Simulation summary

reaction 1/4 [CuCl]4(g) + 1/2 HCOOH(g) → Cu(s) + 1/2 CO2(g) + HCl(g) by optB88-vdW//rev-vdW-DF2 (remark: this method missed its lab check, putting depositions too far uphill) → ZPE-uncorrected reaction energy (electronic energies only) -0.08 eV, reaction free energy at 200 °C with each gas at 1 bar -0.55 eV, reaction free energy at 300 °C with each gas at 1 bar -0.63 eV, reaction free energy at 400 °C with each gas at 1 bar -0.71 eV
reaction Ni(EtCp)2(g) + 14 O2(g) → Ni(s) + 14 CO2(g) + 9 H2(g) by r2SCAN+rVV10//rev-vdW-DF2 (remark: this method missed its lab check, putting depositions too far uphill) → ZPE-uncorrected reaction energy (electronic energies only) -53.63 eV, reaction free energy at 200 °C with each gas at 1 bar -58.96 eV, reaction free energy at 300 °C with each gas at 1 bar -59.81 eV, reaction free energy at 400 °C with each gas at 1 bar -60.70 eV
reaction Ir(C2H4)2Cp(g) + 9/4 H2O(g) → Ir(s) + 7/8 CpH(g) + 7/4 C2H4(g) + 9/8 CO2(g) + 21/8 H2(g) by r2SCAN+rVV10//rev-vdW-DF2 (remark: this method missed its lab check, putting depositions too far uphill) → ZPE-uncorrected reaction energy (electronic energies only) 1.17 eV, reaction free energy at 200 °C with each gas at 1 bar -1.37 eV, reaction free energy at 300 °C with each gas at 1 bar -1.79 eV, reaction free energy at 400 °C with each gas at 1 bar -2.20 eV
CoH(PF3)4(g) + 2 SiH3N(CH3)2(g) → CoSi2(s) + 4 PF3(g) + 2 CH3NCH2(g) + 9/2 H2(g) by r2SCAN+rVV10//rev-vdW-DF2 (remark: this method missed its lab check, putting depositions too far uphill) → ZPE-uncorrected reaction energy (electronic energies only) 4.49 eV, reaction free energy at 200 °C with each gas at 1 bar -1.14 eV, reaction free energy at 300 °C with each gas at 1 bar -2.16 eV, reaction free energy at 400 °C with each gas at 1 bar -3.17 eV
the reaction 3 WOF4(g) + 1/2 chd(g) → W(s) + 2 WF6(g) + 3 CO(g) + 2 H2(g), chd: 1,3-cyclohexadiene by optB88-vdW//rev-vdW-DF2 (remark: this method missed its lab check, putting depositions too far uphill) → ZPE-uncorrected reaction energy (electronic energies only) 5.70 eV, reaction free energy at 200 °C with each gas at 1 bar 2.99 eV, reaction free energy at 300 °C with each gas at 1 bar 2.53 eV, reaction free energy at 400 °C with each gas at 1 bar 2.07 eV
the reaction MoCl4(g) + 10 SiH2Cl2(g) → MoSi2(s) + 8 SiHCl3(g) + 6 H2(g) by optB88-vdW//rev-vdW-DF2 (remark: this method missed its lab check, putting depositions too far uphill) → ZPE-uncorrected reaction energy (electronic energies only) -4.09 eV, reaction free energy at 200 °C with each gas at 1 bar -5.11 eV, reaction free energy at 300 °C with each gas at 1 bar -5.27 eV, reaction free energy at 400 °C with each gas at 1 bar -5.45 eV